Calculated properties

Calculations on a surface Mo atom (bonded to 10 Mo, and to O of the adsorbate; 0.1 Å above the adsorbate-free surface's top heavy atom; one of 3 alike) beside intact adsorbed Si(nPr)(OMe)3 on Mo(110) (clean surface) (at a coverage of 0.65/nm²) with RPBE ΔSCF on r2SCAN+rVV10 geometries (remark: its lab check passed, but had no case like this; at best metastable, as a reacted form is lower) yield a core-level Mo 3d5/2 binding energy (from the Fermi level, calibrated to one measured line) of 227.78 eV and a core-level Mo 3d5/2 binding-energy shift (relative to the substrate's own line) of -0.11 eV.